B2 ScAl (Pm-3m), r2SCAN structure / HSE06 hybrid DFT / ballistic-limit conductance per cross-sectional area, current crossing the (001) plane 0.379 ×10¹⁵ S/m² / ballistic-limit conductance per cross-sectional area, current crossing the (110) plane 0.387 ×10¹⁵ S/m² / ballistic-limit conductance per cross-sectional area, current crossing the (111) plane 0.381 ×10¹⁵ S/m²